Cu₂Pt₉Cr (space group P4/mmm) / PBEsol / density of states within about 0.4 eV of the Fermi level 1.025 states/eV per atom / spin polarisation near the Fermi level 15.37 % / largest spin moment on one atom 2.330 μB
Zn₂MnBa₂As₂O₂ (space group I4/mmm), magnetic ordering: ferromagnetic / PBEsol+SOC / density of states within about 0.4 eV of the Fermi level 0.283 states/eV per atom / largest spin moment on one atom 4.106 μB / largest orbital moment on one atom, in size 0.004 μB
Ni₇Fe₆Co (space group P4/mmm) / r2SCAN / density of states within about 0.4 eV of the Fermi level 0.610 states/eV per atom / spin polarisation near the Fermi level -57.93 % / largest spin moment on one atom 2.870 μB
Y5ScSb6 (space group C2/m), +0.75% biaxial strain in the (001) plane / r2SCAN / density of states within about 0.4 eV of the Fermi level 0.128 states/eV per atom / energy relative to the unstrained cell 1.036 meV/atom / mean in-plane stress, positive in tension 0.769 GPa
Mn₆Mo₂NbSi₃ (space group C2/m) / HISS / density of states within about 0.4 eV of the Fermi level 0.561 states/eV per atom
Nb₃GeO₆ (space group P6₃22) / r2SCAN / density of states within about 0.4 eV of the Fermi level 0.443 states/eV per atom
Pt₂La₃O₇ (space group I4/mmm) / HSE06 / density of states within about 0.4 eV of the Fermi level 0.095 states/eV per atom
Ti8SnGeN4O2 (space group Imm2), -3.6% biaxial strain in the (001) plane, other dimensions held / HSE06 / density of states within about 0.4 eV of the Fermi level 0.371 states/eV per atom
AgCrF5 (space group Immm), spins ferromagnetic / PBEsol (remark: doubtful: the average over energy may be far from the value at the Fermi level itself, and can even change the other way) / density of states within about 0.4 eV of the Fermi level 0.604 states/eV per atom
VNbHf₂N₄ (space group Cm) / PBEsol+SOC / density of states within about 0.4 eV of the Fermi level 0.279 states/eV per atom
Y4SiGeTe2 (space group P2/m) / optB88-vdW / density of states within about 0.4 eV of the Fermi level 0.223 states/eV per atom
NbW₅Ta₆ (space group Immm), -0.5% isotropic strain within the (001) plane / HISS / density of states within about 0.4 eV of the Fermi level 0.712 states/eV per atom / energy relative to the unstrained cell 0.504 meV/atom / mean in-plane stress, positive in tension -1.087 GPa